DFT results

At the PBEsol level, a Pb-for-Bi substitution in LaBiAl2O6 (R3) (1 in 4) shows a net magnetic moment of the simulation cell (spin only) of 0.996 Bohr magnetons and a highest spin magnetic moment among all atomic sites of 0.160 Bohr magnetons.
According to HISS, an As-for-Mg substitution in orthorhombic magnesium metasilicate perovskite (1 in 8) has a calculated highest occupied to lowest unoccupied eigenvalue gap of 3.094 eV, a net magnetic moment of the simulation cell (spin only) of 1 Bohr magnetons and a highest spin magnetic moment among all atomic sites of 0.295 Bohr magnetons.
At the r2SCAN+D3(BJ)-ATM+SOC level, the neutral Bi self-interstitial in CaBi (P4/mmm) (32-atom cell, Bi-rich) (remark: doubtful: it includes the strain energy of another functional's geometry) shows a formation energy E_f of 1.46 eV.
According to PBEsol, BaSr5N3H3 (P31m) has a mean atomic volume of 19.5 Å³/atom.
At the HSE06 level, Mg2Sc3Ag (P4/mmm) shows a B_0 of 60 GPa.
At the MACE-MPA-0 (machine-learned potential) level, the (10-11) surface of V2S3 (R-3c) (7.0 Å film) shows a surface energy per unit area of 0.87 J/m².
According to PBEsol, a Li-for-Na substitution in NaVO2F2 (P21) (1 in 4) has a calculated largest eigenvalue gap in the neighborhood of the Fermi level of 2.200 eV and a calculated highest occupied to lowest unoccupied eigenvalue gap of 2.200 eV.
According to PBEsol, a P-for-Si substitution (site 11 of 11) in ordered Ge0.3125Si0.6875 (Cm) (1 in 22) has a substitution energy of 0.23 eV.
According to mBEEF, a Mn-for-Ni substitution in Ti2NiB2 (P4/mbm) (1 in 8) (remark: doubtful: it includes the strain energy of another functional's geometry) has a substitution energy of 0.27 eV.
According to r2SCAN, the (110) face of Y3AuZn2 (P4/mmm) (7.5 Å film) has a surface energy per unit area of 1.16 J/m².
At the GAM level, a sheet of InGaSe3 (P21/m) (4 layers) shows an ionization energy of 5.89 eV.
At the PBEsol level, a neutral Fr vacancy in FrMnBr3 (P63/mmc) (30-atom cell, from the pure elements) (remark: not the ground state) shows a formation energy E_f of 3.41 eV.
At the EV93 level, a (100)-cut slab of TaNb2W2Mo (about 10 Å thick (on the ordered crystal's own axes), with Ti for the outermost Mo) shows a work function φ of 3.32 eV.
According to HSE06, the (11-20) surface of YGaN2 (P3m1) (3.5 Å film) has a calculated direct band gap of 2.547 eV.
According to HISS, SrAgIn (P-62m) has an electronic DOS in a window of about ±0.2 eV centered on the Fermi energy of 0.498 states/eV per atom.
According to r2SCAN+D3(BJ), the (010) face of Hf2Se3 (P21/m) (7.3 Å film) has an electronic DOS in a window of about ±0.2 eV centered on the Fermi energy of 0.336 states/eV per atom.